First-principles data

We ran HSE06 on (NH4)2Fe(SO4)2·6H2O (space group P21/c) and found that its calculated direct band gap is 4.23 eV.